Si-Si bond breaking in SiH2(OH)-Si(SiH3)2GeH3 (cluster model of SiGe, etchant: HF, solvent: water), 3 additional explicit water molecules, 1 M etchant, associative mechanism / LC-ωPBE-D3(BJ)/SMD//B3LYP-D4 (remark: this method missed its lab check; the change with temperature is unreliable) / log10 of the Eyring rate constant per bond (s⁻¹) at 80 °C and 1 M etchant -0.2
Sc-O bond breaking by HF(aq) in Sc2O3 modeled as a Sc(OH)F(H2O)-OSc(OH)2(H2O) cluster, 3 additional explicit water molecules, 1 M etchant, pathway in which the metal first binds the incoming group / LC-ωPBE-D3(BJ)/SMD//B3LYP-D4 (remark: this method missed its lab check; the change with temperature is unreliable; the metal has fewer neighbors than in many solids, so may react far more easily than its film; the metal may hold too few waters; ωB97M-V's barriers on metals are below measured ones; forms with a further bridge, which can be much lower, were left out) / log10 of the Eyring rate constant per bond (s⁻¹) at 80 °C and 1 M etchant 5.9
cleavage of the Nb–O bond by H2O2 (O–O bond retained) in water for the NbO(OH)2-ONbO(OH)2 cluster model of Nb2O5, 3 additional explicit water molecules, 1 M etchant, pathway in which the metal first binds the incoming group / LC-ωPBE-D3(BJ)/SMD//B3LYP-D4 (remark: this method missed its lab check; the change with temperature is unreliable; the metal has fewer neighbors than in many solids, so may react far more easily than its film; the metal may hold too few waters; ωB97M-V's barriers on metals are below measured ones; forms with a further bridge, which can be much lower, were left out) / log10 of the Eyring rate constant per bond (s⁻¹) at 80 °C and 1 M etchant 10.5
Si–O bond cleavage in Si(OH)3-OSiF3 (a cluster model of SiO2) by HF together with H3O⁺ in aqueous solution, 3 additional explicit water molecules, 1 M preassociated etchant, associative pathway / LC-ωPBE-D3(BJ)/SMD//B3LYP-D4 (remark: this method missed its lab check; the change with temperature is unreliable) / log10 of the per-bond transition state theory rate in s⁻¹ at 80 °C with 1 M preformed etchant complex 3.5
the aqueous cleavage of the Si-O bond of Si(CH3)(OH)2-OSiH3 (a cluster model of a low-k organosilicate) by NH3, 3 further explicit waters, etchant at 1 mol/L, associative path / ωB97M-V/C-PCM//B3LYP-D4 (remark: this method missed its lab check; the change with temperature is unreliable) / log10 of the Eyring rate constant per bond (s⁻¹) at 80 °C and 1 M etchant -6.2
the aqueous cleavage of the Si-H bond of Si(SiH3)3-H (a cluster model of silicon) by HF2⁻, 3 further explicit waters, etchant at 1 mol/L, associative path / PBE0-D3(BJ)/SMD//B3LYP-D4 (remark: this method missed its lab check; the change with temperature is unreliable) / log10 of the Eyring rate constant per bond (s⁻¹) at 80 °C and 1 M etchant -1.0
aqueous-phase hydrolysis of the Si-O linkage by H3O⁺ in the Si(CH3)(OH)2-OSiH3 cluster representing a low-κ organosilicate dielectric, 3 additional explicit water molecules, 1 M etchant, associative mechanism / DLPNO-CCSD(T)/CBS//B3LYP-D4 plus ωB97M-V/SMD solvation (remark: this method missed its lab check; the change with temperature is unreliable; probably too high, as the hydronium must stay beside the bond) / log10 of the Eyring rate constant per bond (s⁻¹) at 80 °C and 1 M etchant -2.7 / log10 of the Eyring rate constant per bond (s⁻¹) at 160 °C and 1 M etchant -1.6
OH⁻ attack on a Si(SiH3)2(OH)-GeH3 cluster representing SiGe with Si–Ge bond rupture in aqueous medium, explicit solvation by 3 extra waters, 1 molar etchant, direct channel, not via an adduct / LC-ωPBE-D3(BJ)/SMD//B3LYP-D4 (remark: this method missed its lab check; the change with temperature is unreliable; ωB97M-V's barriers for Ge and SiGe are far above those from measured etch rates) / log10 of the Eyring rate constant per bond (s⁻¹) at 80 °C and 1 M etchant 3.6